| Compound | Space group | System | Theory | Result |
|---|---|---|---|---|
| Ru8Ga | I4/mmm | on the lattice of Cu8Ga | GGA-PBEsol | density of electronic states g(E) within roughly 0.2 eV on either side of the Fermi level 0.692 states/eV per atom |
| Hf₂S₃Te₃W | P3m1, trigonal | - | r2SCAN+rVV10 | density of electronic states g(E) within roughly 0.2 eV on either side of the Fermi level 0.251 states/eV per atom; G_H 23.34 GPa; Hill Young's modulus E_H 56.85 GPa; C11 103.2 GPa; C12 20.85 GPa; C13 11.43 GPa |